Calculated properties

Within MACE-MPA-0 (machine-learned potential), CrP8Ti (space group C2, no. 5) is found to have a compression modulus of 94 GPa.
Within rev-vdW-DF2, LaCu2Si2 (space group Fmmm) is found to have an average DOS within approximately ±0.4 eV of the Fermi level of 0.281 states/eV per atom.
Iron on the vanadium site (Fe(V)) in A15 CoV3 (1 of 24 replaced) was studied in PBEsol, where its substitution energy E_sub equals 0.26 eV.
Within LDA, a sheet of CaHI (space group P4/nmm) (2 layers) is found to have a calculated min. direct gap of 3.630 eV.
The (100) surface of Hf2Ga2Al (space group Fdd2) (11.6 Å film) was studied in r2SCAN, where its average DOS within approximately ±0.2 eV of the Fermi level equals 0.532 states/eV per atom.
Within PBEsol, a neutral rhodium-on-indium antisite defect (Rh(In)) in InRhSrZn (space group R3m, no. 160) (32-atom supercell) (remark: doubtful: the average over energy may be far from the value at the Fermi level itself, and can even change the other way) is found to have an average DOS within approximately ±0.4 eV of the Fermi level of 0.593 states/eV per atom.
Within rMS-RPBEl, GaO3Ti (space group R3c, no. 161) (remark: doubtful: it includes the strain energy of another functional's geometry) is found to have a formation energy of -2.10 eV/atom.
Within SG4, the CaO8V2Zr (100) surface (space group I-4m2, no. 119) (7.0 Å thick layer) is found to have an ionization potential (IP) of 7.31 eV.
Neutral hydrogen in an interstitial position (H(i)) in Ir3La2Si4Ti (space group P-4m2, no. 115) (30-atom simulation cell, with respect to the elemental phases) was studied in SOGGA (remark: doubtful: it includes the strain energy of another functional's geometry), where its formation energy E_f equals -0.22 eV.
Within r2SCAN, a neutral vacancy on the hafnium sublattice (V(Hf)) in GaHf2N (space group P63/mmc, no. 194) (32-atom simulation cell, with respect to the elemental phases) is found to have a formation energy E_f of 2.74 eV.
Within MS0, a neutral K interstitial in KNa2SbCl6 (space group R3) (30-atom cell) is found to have a net spin magnetization integrated over the cell of 0.994 μ_B and a largest atomic spin magnetic moment of 0.356 μ_B.
A neutral vacancy on the antimony sublattice (V(Sb)) in Ni9SbZn2 (space group P4/mmm, no. 123) (48-atom supercell) was studied in r2SCAN, where its average DOS within approximately ±0.4 eV of the Fermi level equals 0.810 states/eV per atom, its spin polarization ratio near the Fermi energy equals -54.74 %, its net spin magnetization integrated over the cell equals 14.93 μ_B and its largest atomic spin magnetic moment equals 0.548 μ_B.
AlHf3N (space group Cmcm, no. 63) was studied in rev-vdW-DF2, where its average DOS within approximately ±0.4 eV of the Fermi level equals 0.510 states/eV per atom.
the Mg5Pd (101) surface (space group P4/mmm, no. 123) (12.4 Å thick layer) was studied in PBEsol, where its average DOS within approximately ±0.2 eV of the Fermi level equals 0.392 states/eV per atom.
Within PBEsol+U, bismuth on the mercury site (Bi(Hg)) in ordered Mg0.75Hg0.25Se (space group Pmn21, no. 31) (1 of 4 replaced) is found to have a net spin magnetization integrated over the cell of 0.927 μ_B and a largest atomic spin magnetic moment of 0.274 μ_B.
A neutral Si vacancy (site 2 of 3) in La2Rh3GaSi4 (space group P-4m2) (30-atom cell) was studied in HSE12s, where its average DOS within approximately ±0.4 eV of the Fermi level equals 0.425 states/eV per atom.